{"formula": "beta-Ga2O3", "case": "Al-Li pair (AlGa–LiGa), charge state +1, total spin 3/2, Ga sites with CN = 4 (avg. Ga–O 1.84 Å) and CN = 6 (avg. 2.00 Å), point group ≈ C1", "xc": "HSE06", "remark": "the ground state is unsure", "net spin on all the Al atoms [electrons]": -0.01, "net spin on all the Ga atoms [electrons]": -0.05, "net spin on all the Li atoms [electrons]": -0.01, "net spin on all the O atoms [electrons]": 3.06}
{"formula": "wurtzite AlN", "sg": "P63mc", "case": "Pd on Al's site, charge +2, spin 1/2, about Cs symmetry", "xc": "HSE06", "net spin on all the Al atoms [electrons]": 0.03, "net spin on all the N atoms [electrons]": 0.64, "net spin on all the Pd atoms [electrons]": 0.33}